Calculated properties

Compound	Case	Method	Remark	Quadrupole coupling C_Q of ¹⁷O [MHz]
amorphous phase of InGaZnO4 (270 K/ps quench)	O atom (bonded to 1 In, 1 Ga and 2 Zn at 1.84 to 2.52 Å), no defects, quench #5	LAK on r²SCAN geometries	such values missed their lab check; a learned potential made the glass	-2.51